Calculated properties

* tetragonal PbNa in No. 123: PBE Debye temperature from elastic wave velocities 143.4 K
* Ni in Fm-3m: PBEsol Debye temperature from elastic wave velocities 524.7 K; vs measured: Debye temperature 375 K (fcc)
* trigonal Cd3MgS2Se2 in No. 156: r2SCAN Debye temperature from elastic wave velocities 213.8 K
* orthorhombic ZnCd2Se3 in No. 44: PBEsol Debye temperature from elastic wave velocities 207.0 K
* tetragonal TiMoN2 in No. 123: r2SCAN Debye temperature from elastic wave velocities 646.6 K
* orthorhombic AlGaPSb in No. 25: PET-OMat-S+D3(BJ) (machine-learned potential) Debye temperature from elastic wave velocities 333.4 K
* tetragonal Mg5S2SeTe2 in No. 119: PBE Debye temperature from elastic wave velocities 244.8 K
* In5AlAs4N2 in Pmm2: SevenNet-l3i5 (machine-learned potential) Debye temperature from elastic wave velocities 227.1 K
* chalcopyrite LiGaTe2 in I-42d: PBEsol Debye temperature from elastic wave velocities 176.7 K
* rhombohedral AlGaSb2 in No. 160: PBE Debye temperature from elastic wave velocities 263.4 K
* IrNi in P4/mmm: r2SCAN Debye temperature from elastic wave velocities 416.8 K
* L11 CoPt in R-3m: MACE-MPA-0 (machine-learned potential) Debye temperature from elastic wave velocities 366.3 K
* fcc Co: RPBE Debye temperature from elastic wave velocities 484.6 K; vs measured: Debye temperature 410 K (cubic)
* In2Ga3Sb5 in C2: SevenNet-l3i5 (machine-learned potential) Debye temperature from elastic wave velocities 177.8 K